## Sc3SnC (Pm-3m)
DFT-r2SCAN results
bulk modulus K: 107 GPa

## SnGeSi₁₄ (P4̄2m), (001) in-plane biaxial strain of -1.6%
DFT-PBE results
theoretical lowest direct band-gap energy E_dir: 0.212 eV

## InAlSb₂ (P4̄m2), under +4.5% shear between [001] and [110]
DFT-PBE results
harmonic mean of the directional hole effective masses: 0.115 mₑ
total energy per atom referenced to zero strain: 6.418 meV atom⁻¹
shear stress component: 1.369 GPa

## In₄PAs₂Sb (Pm), -1% uniaxial deformation along [010]
MACE-MPA-0 (machine-learned potential) results
mean atomic volume: 30.2 A^3/atom

## TaNb5N6 (P-6m2)
PET-OMAD-S (machine-learned potential) results
ΔHf: -1.35 eV atom⁻¹

## Ni₃AgCu₂In₂ (Pmm2)
revPBE results
density of states within about 0.2 eV of the Fermi energy: 0.633 states/eV per atom

## LuScTaNbO₈ (P2), (010) in-plane biaxial strain of +4.5%
DFT-PBEsol results
d_max from Lu to its first coordination shell: 2.283 Å
out-of-plane strain normal to (010): -3.871 %

## 1T-PtTe₂
PBE+D3(BJ) results
remark: doubtful
avg. Fermi velocity vF: 5.872 10⁵ m/s

## monoclinic HfO2 (P21/c), -2.25% biaxial strain in the (001) plane
HSE06@PBE results
theoretical bandgap energy: 6.05 eV
experimental value: unstrained HfO2 (monoclinic, P21/c): band gap 5.7 eV

## Ag (R-3m)
DFT (LDA) results
density of states within about 0.2 eV of the Fermi energy: 0.280 states/eV per atom
avg. Fermi velocity vF: 13.18 10⁵ m/s

## SrCl₂ (Pnnm), in the CaCl₂ lattice
DFT (LDA) results
remark: without LO-TO splitting
highest phonon wavenumber at q = 0 (without LO–TO splitting): 278 cm^-1

## Sc3InN4 (C2/m), C2/m order with 46% unlike pairs
DFT-PBE results
ΔHf: -1.34 eV atom⁻¹

## ScTaCl₈ (P2)
DFT-PBE results
remark: doubtful
harmonic mean of the directional hole effective masses: 2.265 mₑ

## GeSi₂N₄ (Cc)
DFT-r2SCAN results
remark: doubtful: it includes the strain energy of another functional's geometry
ΔHf: -0.81 eV atom⁻¹

## Mn₂SbO₆ (P4₂/mnm)
DFT-r2SCAN results
maximum local spin moment: 3.430 Bohr magnetons

## CaF2-type CoSi₂, biaxially strained by -4.5% in the (001) plane, cell otherwise fixed
AM05 results
density of states within about 0.2 eV of the Fermi energy: 0.307 states/eV per atom
avg. Fermi velocity vF: 7.955 10⁵ m/s
total energy per atom referenced to zero strain: 77.00 meV atom⁻¹
mean in-plane stress (negative in compression): -24.66 GPa